## amorphous In-Ga-Zn oxide (In:Ga:Zn = 2:1:1), O atom (neighbours In at 2.15 Å (which has 5 O), In at 2.17 Å (6 O), In at 2.18 Å (6 O), In at 2.45 Å (6 O)), defect-free, quenched sample 4, 1 eV broadening, energy scale calibrated to ZnO's measured peak
LAK with a full core hole on r²SCAN geometries results
remark: such values missed their lab check; a learned potential made the glass
rising-edge energy at 0.25 Mb in the O K-edge absorption spectrum: 531.44 eV
center of mass of the O K-edge XAS spectrum between 528 and 548 eV: 538.41 eV
O K-edge XAS peak position (1st of 3 peaks): 533.0 eV
O K-edge absorption peak energy (2nd of 3 peaks): 538.4 eV
O K-edge XANES peak position (peak 3 of 3): 543.1 eV

## amorphous InGaZnO4 of low density (4.75 g/cm³), O atom (neighbours Zn at 1.90 Å (which has 5 O), In at 2.01 Å (4 O), In at 2.03 Å (5 O)), defect-free, quenched sample 2, 1 eV broadening, energy scale calibrated to ZnO's measured peak
r²SCAN with half a core hole results
remark: such values missed their lab check; a learned potential made the glass
rising-edge energy at 0.25 Mb in the O K-edge absorption spectrum: 531.04 eV
center of mass of the O K-edge XAS spectrum between 528 and 548 eV: 538.58 eV
O K-edge XAS peak position (1st of 3 peaks): 535.1 eV
O K-edge absorption peak energy (2nd of 3 peaks): 536.9 eV
O K-edge XANES peak position (peak 3 of 3): 539.3 eV

## amorphous form of In2O3, O atom (neighbours In at 2.07 Å (which has 6 O), In at 2.10 Å (6 O), In at 2.17 Å (6 O)), defect-free quenched configuration #4, spectral broadening 1 eV, measured ZnO peak used as the energy calibration standard
LAK with a full core hole on r²SCAN geometries results
remark: such values missed their lab check; a learned potential made the glass
rising-edge energy at 0.25 Mb in the O K-edge absorption spectrum: 531.28 eV
center of mass of the O K-edge XAS spectrum between 528 and 548 eV: 538.25 eV
O K-edge XAS peak position (1st of 3 peaks): 533.1 eV
O K-edge absorption peak energy (2nd of 3 peaks): 537.8 eV
O K-edge XANES peak position (peak 3 of 3): 545.0 eV

## amorphous Ga2O3, O atom (neighbours Ga at 1.84 Å (which has 5 O), Ga at 1.86 Å (4 O), Ga at 1.97 Å (6 O)), defect-free, quenched sample 3, 1 eV broadening, energy scale calibrated to ZnO's measured peak
LAK with a full core hole on r²SCAN geometries results
remark: such values missed their lab check; a learned potential made the glass
rising-edge energy at 0.25 Mb in the O K-edge absorption spectrum: 532.59 eV
center of mass of the O K-edge XAS spectrum between 528 and 548 eV: 539.05 eV
O K-edge XAS peak position (1st of 2 peaks): 534.8 eV
O K-edge absorption peak energy (2nd of 2 peaks): 540.0 eV

## amorphous 1:1:2 indium-gallium-zinc oxide, O atom (neighbours Ga at 1.83 Å (which has 4 O), Zn at 1.92 Å (4 O), Zn at 1.95 Å (4 O)), defect-free quenched configuration #4, spectral broadening 1 eV, measured ZnO peak used as the energy calibration standard
r²SCAN with half a core hole results
remark: such values missed their lab check; a learned potential made the glass
rising-edge energy at 0.25 Mb in the O K-edge absorption spectrum: 532.09 eV
center of mass of the O K-edge XAS spectrum between 528 and 548 eV: 538.82 eV
O K-edge XAS peak position (1st of 2 peaks): 536.9 eV
O K-edge absorption peak energy (2nd of 2 peaks): 539.2 eV

## amorphous In-Ga oxide (In:Ga = 3:1), O atom (neighbours Ga at 1.92 Å (which has 5 O), In at 2.08 Å (5 O), In at 2.11 Å (5 O)), defect-free, quenched sample 1, 1 eV broadening, energy scale calibrated to ZnO's measured peak
r²SCAN with a full core hole results
remark: such values missed their lab check; a learned potential made the glass
rising-edge energy at 0.25 Mb in the O K-edge absorption spectrum: 531.60 eV
center of mass of the O K-edge XAS spectrum between 528 and 548 eV: 538.30 eV
O K-edge XAS peak position (1st of 4 peaks): 533.0 eV
O K-edge absorption peak energy (2nd of 4 peaks): 534.7 eV
O K-edge XANES peak position (peak 3 of 4): 538.4 eV
4th peak energy in O K-XANES (of 4 peaks): 540.5 eV

## amorphous 1:3:2 indium-gallium-zinc oxide, O atom (neighbours Ga at 1.90 Å (which has 4 O), Ga at 2.04 Å (5 O), Zn at 2.05 Å (4 O); 2.38 Å from the defect) at an O vacancy (charge +2; the missing O was bonded to 2 In, 1 Ga and 1 Zn; nearest metals In at 2.1 Å, Ga at 2.2 Å, Zn at 2.5 Å, Zn at 3.6 Å and In at 3.6 Å), spectrum broadened by 1 eV, photon energies calibrated using the experimental ZnO peak
r²SCAN with half a core hole results
remark: such values missed their lab check; a learned potential made the glass
rising-edge energy at 0.25 Mb in the O K-edge absorption spectrum: 531.62 eV
center of mass of the O K-edge XAS spectrum between 528 and 548 eV: 538.44 eV
O K-edge XAS peak position (1st of 3 peaks): 534.2 eV
O K-edge absorption peak energy (2nd of 3 peaks): 536.2 eV
O K-edge XANES peak position (peak 3 of 3): 539.2 eV

## amorphous 2:1:2 indium-gallium-zinc oxide, O atom (neighbours Ga at 1.92 Å (which has 5 O), Zn at 2.00 Å (4 O), In at 2.04 Å (5 O)), defect-free quenched configuration #2, spectral broadening 1 eV, measured ZnO peak used as the energy calibration standard
r²SCAN with half a core hole results
remark: such values missed their lab check; a learned potential made the glass
rising-edge energy at 0.25 Mb in the O K-edge absorption spectrum: 531.38 eV
center of mass of the O K-edge XAS spectrum between 528 and 548 eV: 538.78 eV
O K-edge XAS peak position (1st of 4 peaks): 534.7 eV
O K-edge absorption peak energy (2nd of 4 peaks): 539.6 eV
O K-edge XANES peak position (peak 3 of 4): 544.2 eV
4th peak energy in O K-XANES (of 4 peaks): 546.3 eV

## amorphous 1:2:1 indium-gallium-zinc oxide, O atom (of a hydroxyl; neighbours In at 2.21 Å (which has 6 O), In at 2.25 Å (5 O); H at 0.977 Å; 0.98 Å from the defect) at interstitial H (charge +1; as a hydroxyl; nearest metals Ga at 2.4 Å, In at 2.6 Å, In at 2.7 Å, In at 2.9 Å and In at 3.0 Å), spectrum broadened by 1 eV, photon energies calibrated using the experimental ZnO peak
r²SCAN with a full core hole results
remark: such values missed their lab check; a learned potential made the glass
rising-edge energy at 0.25 Mb in the O K-edge absorption spectrum: 533.09 eV
center of mass of the O K-edge XAS spectrum between 528 and 548 eV: 539.13 eV
O K-edge XAS peak position (1st of 3 peaks): 534.7 eV
O K-edge absorption peak energy (2nd of 3 peaks): 536.1 eV
O K-edge XANES peak position (peak 3 of 3): 538.6 eV

## amorphous In-Zn oxide (In:Zn = 1:3), O atom (neighbours Zn at 1.93 Å (which has 4 O), Zn at 1.94 Å (4 O), Zn at 1.97 Å (4 O), Zn at 1.97 Å (4 O); 2.82 Å from the defect) at an O vacancy (charge 0; the missing O was bonded to 1 In and 3 Zn; nearest metals Zn at 1.7 Å, In at 1.9 Å, Zn at 2.1 Å, Zn at 2.4 Å and Zn at 3.2 Å), 1 eV broadening, energy scale calibrated to ZnO's measured peak
LAK with a full core hole on r²SCAN geometries results
remark: such values missed their lab check; a learned potential made the glass; it may ionize in a larger cell
rising-edge energy at 0.25 Mb in the O K-edge absorption spectrum: 532.33 eV
center of mass of the O K-edge XAS spectrum between 528 and 548 eV: 538.80 eV
O K-edge XAS peak position (1st of 3 peaks): 534.3 eV
O K-edge absorption peak energy (2nd of 3 peaks): 536.7 eV
O K-edge XANES peak position (peak 3 of 3): 543.4 eV

## amorphous 5:1:3 indium-gallium-zinc oxide, O atom (neighbours Zn at 1.94 Å (which has 4 O), Zn at 1.98 Å (4 O), Zn at 2.01 Å (4 O), In at 2.28 Å (6 O)), defect-free quenched model 2 in its rearranged, lower-energy state, convolved with a 1 eV broadening function, energy axis calibrated on the observed ZnO peak
LAK with a full core hole on r²SCAN geometries results
remark: such values missed their lab check; a learned potential made the glass
rising-edge energy at 0.25 Mb in the O K-edge absorption spectrum: 531.77 eV
center of mass of the O K-edge XAS spectrum between 528 and 548 eV: 538.42 eV
O K-edge XAS peak position (1st of 3 peaks): 534.5 eV
O K-edge absorption peak energy (2nd of 3 peaks): 536.8 eV
O K-edge XANES peak position (peak 3 of 3): 542.9 eV

## amorphous 2:2:1 indium-gallium-zinc oxide, O atom (neighbours Ga at 1.87 Å (which has 5 O), Zn at 1.94 Å (4 O), In at 2.19 Å (6 O)), defect-free quenched configuration #4, spectral broadening 1 eV, measured ZnO peak used as the energy calibration standard
r²SCAN with half a core hole results
remark: such values missed their lab check; a learned potential made the glass
rising-edge energy at 0.25 Mb in the O K-edge absorption spectrum: 531.37 eV
center of mass of the O K-edge XAS spectrum between 528 and 548 eV: 538.60 eV
O K-edge XAS peak position (1st of 2 peaks): 535.3 eV
O K-edge absorption peak energy (2nd of 2 peaks): 538.8 eV